Simulation summary

- Ru3Pt2Ag (Cm): PET-OMat-S (machine-learned potential) shear modulus (Hill average) 98.32 GPa, Young's modulus (Hill average) 256.9 GPa, Poisson's ratio (Hill average) 0.306, longitudinal speed of sound in a polycrystal 4.878 km/s, transverse speed of sound in a polycrystal 2.577 km/s, elastic Debye temperature 347.9 K
- Pd4AgHg2 (Immm): SevenNet-l3i5 (machine-learned potential) shear modulus (Hill average) 32.69 GPa, Young's modulus (Hill average) 90.26 GPa, highest zone-centre vibration of the computed cell 165.3 cm⁻¹, energy of mixing from Pd4Ag3 and Pd4Hg3 in the Immm structure -28.61 meV/atom, Poisson's ratio (Hill average) 0.381, longitudinal speed of sound in a polycrystal 3.637 km/s